formula & case & method & remark & result \\
\hline
pseudomorphic Al0.25Ga0.75N on GaN(0001) & N atom (bonded to 3 Ga at 1.86 to 2.02 Å and 1 Al at 1.91 Å; 3.2 Å from the defect's centre; 6.0 Å into the Al0.25Ga0.75N from the interface at the Ga face (0001) of GaN) at an N vacancy (charge +3; 6.1 Å into the Al0.25Ga0.75N from the interface at the Ga face (0001) of GaN) in a stack & r²SCAN ΔSCF on HSE06 geometries & atoms' shifts narrowly missed their lab check; one small model of the interface; the alloy is an ordered stand-in & core-level N 1s binding-energy shift (relative to the same atom without the defect) 1.26 eV \\
fluorinated m-HfO2(-111) at a coverage of 18.3 F atoms nm⁻² & N atom (bonded to N and C, and to Hf of the surface) of intact adsorbed benzotriazole, adsorption density 0.76 nm⁻² & PBEsol ΔSCF on r²SCAN+rVV10 geometries & not checked against measurements; the surface is metastable, as it has a lower form; a bond of the surface opens & core-level N 1s binding-energy shift (relative to N bonded to N and C in gaseous benzotriazole) 1.92 eV \\
bare Cu(100) & N atom (in C6H18N3Sn; bonded to 2 C and Sn, and to Cu of the surface) of reacted Sn(NMe2)4 (split into C6H18N3Sn (on Cu) and C2H6N (on Cu)), coverage 0.99 per nm² & r²SCAN ΔSCF on r²SCAN+rVV10 geometries & not checked against measurements; other products may be lower & core-level N 1s binding-energy shift (relative to N bonded to 2 C and Sn in gaseous Sn(NMe2)4, after adding the adsorbate-free surface's work function) -0.77 eV; initial-state part of the N 1s shift (relative to N bonded to 2 C and Sn in gaseous Sn(NMe2)4, after adding the adsorbate-free surface's work function) 1.49 eV; final-state (screening) part of the N 1s shift (relative to N bonded to 2 C and Sn in gaseous Sn(NMe2)4, after adding the adsorbate-free surface's work function) -2.26 eV \\
(110) surface of molybdenum with a 2×1 superstructure of oxygen in threefold hollows at half-monolayer coverage & N atom (bonded to 2 C and Hf, and to Mo of the surface; one of 2 alike) of intact adsorbed HfCp(NMe2)3, adsorption density 0.89 nm⁻² & RPBE ΔSCF on r²SCAN+rVV10 geometries & not checked against measurements; at best metastable, as a reacted form is lower & core-level N 1s binding-energy shift (relative to N bonded to 2 C and Hf in gaseous HfCp(NMe2)3, a mean over 3 such atoms, after adding the adsorbate-free surface's work function) 0.24 eV \\
OH-terminated amorphous InGaZnO4 (6.9 OH nm⁻²) & N atom (in C8H19N2Ta; bonded to C and Ta) of the adsorbed product of the step O-H* + O-Ta(NtBu)(NEt2)2* → (O)2Ta(NtBu)(NEt2)* + HNEt2 (earlier: Ta(NtBu)(NEt2)3 binds at O-H and loses NEt2 as HNEt2), adsorption density 0.86 nm⁻² & PBEsol ΔSCF on r²SCAN+rVV10 geometries & not checked against measurements; one small patch, and a learned potential made the glass; the surface is metastable, as it has a lower form; the product may have lower forms & core-level N 1s binding-energy shift (relative to N bonded to C and Ta in gaseous Ta(NtBu)(NEt2)3) -0.81 eV \\
clean bixbyite In2O3(111) surface & N atom (bonded to 2 C and Si, and to In of the surface) of intact adsorbed SiMe3(NMe2), adsorption density 0.56 nm⁻² & r²SCAN ΔSCF on r²SCAN+rVV10 geometries & not checked against measurements & core-level N 1s binding-energy shift (relative to N bonded to 2 C and Si in gaseous SiMe3(NMe2)) 0.93 eV; initial-state part of the N 1s shift (relative to N bonded to 2 C and Si in gaseous SiMe3(NMe2)) 2.46 eV; final-state (screening) part of the N 1s shift (relative to N bonded to 2 C and Si in gaseous SiMe3(NMe2)) -1.53 eV \\
SiO2/GaN structure with polar interfaces & N atom (bonded to 1 Si at 1.85 Å and 3 Ga at 1.94 to 2.00 Å; bonded to the added Si; 1.4 Å into the GaN from the interface at the Ga face (0001) of GaN) at a Ga dangling bond (backed by three N) with Si in place of the Ga (charge 0; 0.6 Å into the GaN from the interface at the Ga face (0001) of GaN) in a stack & HSE06 ΔSCF & atoms' shifts narrowly missed their lab check; one small model of the interface & core-level N 1s binding-energy shift (relative to the same atom without the defect) 0.10 eV \\
OH-terminated amorphous Ta2O5 (4.7 OH nm⁻²) & N atom (in C12H29N3Ta; bonded to 2 C and Ta; one of 2 alike) of the adsorbed product of the step O-H* + Ta(NtBu)(NEt2)3 → O-Ta(NtBu)(NEt2)2* + HNEt2, adsorption density 0.79 nm⁻² & HSE06 ΔSCF on r²SCAN+rVV10 geometries & not checked against measurements; one small patch, and a learned potential made the glass; the surface is metastable, as it has a lower form; the product may have lower forms & core-level N 1s binding-energy shift (relative to N bonded to 2 C and Ta in gaseous Ta(NtBu)(NEt2)3) -1.04 eV \\